With SCAN, we obtain for GaTlZnO4 (#160) (at p = 1.5 GPa) a theoretical VBM–CBM gap of 0.75 eV. Calculations on GaIn2Sc5N8 (#8) with PET-OMAD-S+D3(BJ) (machine-learned potential) yield an enthalpy of formation of -1.38 eV atom⁻¹.